CrPtSe4, sheet by r2SCAN => max. atomic spin moment ms 2.767 Bohr magnetons
BiSbTe₃ (space group R3m, rhombohedral) by LDA => formation energy from the elements -0.2 eV/atom